First-principles data

BSE on r²SCAN predicts that (NO)(PF6) in P1 has a linear dichroism of the N K edge of 25.97 Mb and a depth of the N K edge's first peak under the conduction band by the Bethe-Salpeter equation of 9.3 eV.